Computed values

| crystal | symmetry | functional | result |
|---|---|---|---|
| TaVO4 (tantalum vanadium oxide) | C2/m | r2SCAN+U shifted to the HSE06 gap | refractive index at 589 nm (at 5° from a) 2.04; refractive index at 589 nm (at 5° from b) 2.08; refractive index at 589 nm (perpendicular to the ab plane) 2.18 |
| C3H8CoN2O6 | P212121 | r2SCAN+U+rVV10 shifted to the HSE06 gap | refractive index at 589 nm (along a) 1.56; refractive index at 589 nm (along b) 1.59; refractive index at 589 nm (along c) 1.59 |
| Sc2PaMoO8 (scandium protactinium molybdenum oxide) | Cmmm | r2SCAN shifted to the HSE06 gap | refractive index at 589 nm (along a) 2.39; refractive index at 589 nm (along b) 2.26; refractive index at 589 nm (along c) 2.34 |
| KLiUTe3 (potassium lithium uranium telluride) | Cmcm | r2SCAN+rVV10 shifted to the HSE06 gap | refractive index at 589 nm (along a) 3.26; refractive index at 589 nm (along b) 2.60; refractive index at 589 nm (along c) 3.84 |
| NaTlNiF6 (sodium thallium nickel fluoride) | P-31c | r2SCAN+U shifted to the HSE06 gap | refractive index at 589 nm (across c) 1.60; refractive index at 589 nm (along c) 1.53 |
| SrGe(AsO4)2 | C2/m | r2SCAN shifted to the HSE06 gap | refractive index at 589 nm (perpendicular to the bc plane) 1.75; refractive index at 589 nm (along b) 1.75; refractive index at 589 nm (along c) 1.80 |
| Ac2ZnCoO6 (actinium zinc cobalt oxide) | R-3 | r2SCAN+U shifted to the HSE06 gap | refractive index at 589 nm (across c) 2.77; refractive index at 589 nm (along c) 2.79 |
| SnB12H12 | C2/c | r2SCAN shifted to the HSE06 gap | refractive index at 589 nm (perpendicular to the ab plane) 2.01; refractive index at 589 nm (along b) 2.03; refractive index at 589 nm (along a) 2.08 |
| Cs3Ag2Br2Cl3 | I4/mmm | r2SCAN+rVV10 shifted to the HSE06 gap | refractive index at 589 nm (across c) 1.77; refractive index at 589 nm (along c) 1.74 |
| CuP15 (copper phosphide) | P-1 | r2SCAN+rVV10 shifted to the HSE06 gap | refractive index at 589 nm (at 43° from a) 3.60; refractive index at 589 nm (at 35° from c) 4.06; refractive index at 589 nm (at 33° from b) 4.39 |
| K2AcBiS4 (potassium actinium bismuth sulfide) | P2/m | r2SCAN shifted to the HSE06 gap + spin-orbit coupling | refractive index at 589 nm (nearly perpendicular to the ab plane) 2.54; refractive index at 589 nm (at 3° from a) 2.77; refractive index at 589 nm (along b) 2.89 |
| Cs2PuI2Cl4 | C2/m | r2SCAN+rVV10 shifted to the HSE06 gap | refractive index at 589 nm (along b) 1.95; refractive index at 589 nm (at 10° from c) 1.96; refractive index at 589 nm (nearly perpendicular to the bc plane) 2.19 |
| Li4IrO5 (lithium iridium oxide) | P-1 | r2SCAN shifted to the HSE06 gap | refractive index at 589 nm (at 22° from b) 2.72; refractive index at 589 nm (at 54° from a) 3.01; refractive index at 589 nm (at 38° from c) 3.24 |
| RbCdAs (rubidium cadmium arsenide) | P63/mmc | r2SCAN+rVV10 shifted to the HSE06 gap | refractive index at 589 nm (across c) 3.02; refractive index at 589 nm (along c) 2.48 |
| Ag2BeSnSe4 (silver beryllium tin selenide) | I-42m | r2SCAN+rVV10 shifted to the HSE06 gap | refractive index at 589 nm (across c) 2.39; refractive index at 589 nm (along c) 3.12 |
| CsTmCdBr6 (cesium thulium cadmium bromide) | P312 | r2SCAN+rVV10 shifted to the HSE06 gap | refractive index at 589 nm (across c) 1.79; refractive index at 589 nm (along c) 1.78 |
| AgSnTeO6 | C2/c | r2SCAN shifted to the HSE06 gap | refractive index at 589 nm (along b) 2.44; refractive index at 589 nm (at 43° from a) 2.71; refractive index at 589 nm (at 44° from c) 4.82 |
| Cs2NaSnOF5 | I4mm | r2SCAN shifted to the HSE06 gap | refractive index at 589 nm (across c) 1.55; refractive index at 589 nm (along c) 1.58 |
| NpOF3 | C2/m | r2SCAN+rVV10 shifted to the HSE06 gap | refractive index at 589 nm (along c) 1.62; refractive index at 589 nm (along b) 1.68; refractive index at 589 nm (perpendicular to the bc plane) 1.98 |
| RbNiInBr6 (rubidium nickel indium bromide) | P312 | r2SCAN+U+rVV10 shifted to the HSE06 gap | refractive index at 589 nm (across c) 1.91; refractive index at 589 nm (along c) 1.86 |
| Rb2TiBr5 (rubidium titanium bromide) | Pmmm | r2SCAN+U+rVV10 shifted to the HSE06 gap | refractive index at 589 nm (along a) 1.83; refractive index at 589 nm (along b) 1.88; refractive index at 589 nm (along c) 1.86 |
| TlBrO4 | Pnma | r2SCAN shifted to the HSE06 gap | refractive index at 589 nm (along a) 1.89; refractive index at 589 nm (along b) 1.86; refractive index at 589 nm (along c) 1.87 |
| SnGeO4 | Cmmm | r2SCAN shifted to the HSE06 gap | refractive index at 589 nm (along a) 1.95; refractive index at 589 nm (along b) 1.95; refractive index at 589 nm (along c) 2.03 |
| Cs2NaVSe4 | P21/m | r2SCAN+rVV10 shifted to the HSE06 gap | refractive index at 589 nm (at 28° from a) 2.65; refractive index at 589 nm (at 27° from c) 2.74; refractive index at 589 nm (along b) 2.98 |
| Na3CrNp2N6 (sodium chromium neptunium nitride) | C2/m | r2SCAN shifted to the HSE06 gap | refractive index at 589 nm (perpendicular to the ab plane) 2.41; refractive index at 589 nm (along b) 3.83; refractive index at 589 nm (along a) 3.91 |
| C6H16Cl2N12O | Cmc21 | r2SCAN+rVV10 shifted to the HSE06 gap | refractive index at 589 nm (along a) 1.86; refractive index at 589 nm (along b) 1.84; refractive index at 589 nm (along c) 1.58 |
| BaYbI4 | P2/m | r2SCAN shifted to the HSE06 gap + spin-orbit coupling | refractive index at 589 nm (perpendicular to the bc plane) 1.88; refractive index at 589 nm (along b) 2.05; refractive index at 589 nm (along c) 2.08 |
| WMoSe4 (tungsten molybdenum selenide) | P-6m2 | r2SCAN+rVV10 shifted to the HSE06 gap | refractive index at 589 nm (across c) 4.70; refractive index at 589 nm (along c) 3.34 |
| Rb3OCl | Pnma | r2SCAN+rVV10 shifted to the HSE06 gap | refractive index at 589 nm (along a) 1.75; refractive index at 589 nm (along b) 1.73; refractive index at 589 nm (along c) 1.77 |
| PbZnP2O7 | P21/c | r2SCAN shifted to the HSE06 gap + spin-orbit coupling | refractive index at 589 nm (nearly perpendicular to the ab plane) 1.81; refractive index at 589 nm (along b) 1.82; refractive index at 589 nm (at 10° from a) 1.84 |
| EuYAgTe3 | Cmcm | r2SCAN+rVV10 shifted to the HSE06 gap | refractive index at 589 nm (along a) 2.94; refractive index at 589 nm (along b) 3.05; refractive index at 589 nm (along c) 3.00 |
| C12H12Cl3FN4O3S | P1 | r2SCAN+rVV10 shifted to the HSE06 gap | refractive index at 589 nm (at 44° from c) 1.65; refractive index at 589 nm (at 44° from b) 1.80; refractive index at 589 nm (at 47° from c) 1.90 |